Computed values

RhReAs2Te2 (space group P-1) was studied in HSE06, where its theoretical smallest direct band-gap energy E_g,dir equals 0.32 eV and its theoretical SOC-corrected band gap equals 0.29 eV.

Ag4PbSI4 (space group P3m1) was studied in PBE0, where its theoretical smallest direct band-gap energy E_g,dir equals 2.58 eV and its mass density equals 5.81 g/cm3.